Calculated properties

[ωB97X-D3(BJ)] protolysis reaction InCl3(g) + CH3C(O)OH(g) → In(CH3C(O)O)Cl2(g) + HCl(g): In-O distance (new bond in the first product) = 2.16 Å, In-O Mayer bond order (new bond in the first product) = 1.01, Hirshfeld charge on the In in the first product = 0.69 e, H-Cl distance (new bond in the second product) = 1.28 Å, H-Cl Mayer bond order (new bond in the second product) = 0.99